First-principles data

crystal, space group, theory, PBEsol band gap excluding f states (at the Hubbard-I valence) [eV]
GdPt2, Fd-3m, GGA-PBEsol, 0.0